Calculated properties

r2SCAN molecular dynamics run on bare bixbyite In2O3(111), recoil ejection of In from the surface, one run with a 17.47 eV kick on the In atom 0.87 Å under the highest atom, 5-fold In-O bonded to the surface, 25° from the outward normal at a random open azimuth, 1.78 nm² surface cell at 0 K finished: rise of the In (at 88.96 fs) = 3.51 Å, rise of the In (at 108.15 fs) = 4.06 Å, rise of the In (at 125.82 fs) = 4.51 Å, rise of the In (at 146.82 fs) = 5.01 Å, rise of the In (at 170.82 fs) = 5.53 Å
G0W0@ωB97X-D3(BJ)//ωB97X-D3(BJ) run on gaseous GaMe2Ph, name: dimethyl(phenyl)gallium (remark: not checked against measurements) finished: binding energy of occupied level 14 (counted from the highest, with levels of like energy grouped) = 23.1 eV, binding energy of occupied level 15 (counted from the highest, with levels of like energy grouped) = 23.4 eV, binding energy of occupied level 16 (counted from the highest, with levels of like energy grouped) = 25.3 eV, binding energy of occupied level 17 (counted from the highest, with levels of like energy grouped) = 25.4 eV, binding energy of occupied level 18 (counted from the highest, with levels of like energy grouped) = 26.1 eV
harmonic transition-state theory on optB88-vdW//rev-vdW-DF2 run on SiH2Cl2* scission to SiHCl2* + H* on Si-terminated IrSi (011) (axis convention b < a < c) precovered by 5.1 F nm⁻², supercell area of 1.57 nm² (remark: the same calculation in rev-vdW-DF2 missed its lab check on clean surfaces' barriers) finished: log10 of the backward rate constant in s⁻¹ (300 °C, per site at unit coverages) = 1.9
G0W0@ωB97X-D3(BJ)//ωB97X-D3(BJ) run on gaseous CoCp(PMe3), name: (cyclopentadienyl)(trimethylphosphine)cobalt (remark: not checked against measurements) finished: binding energy of occupied level 1 (counted from the highest, with levels of like energy grouped) = 6.1 eV, binding energy of occupied level 2 (counted from the highest, with levels of like energy grouped) = 6.3 eV, binding energy of occupied level 3 (counted from the highest, with levels of like energy grouped) = 6.6 eV, binding energy of occupied level 4 (counted from the highest, with levels of like energy grouped) = 6.8 eV, binding energy of occupied level 5 (counted from the highest, with levels of like energy grouped) = 6.8 eV, binding energy of occupied level 6 (counted from the highest, with levels of like energy grouped) = 7.7 eV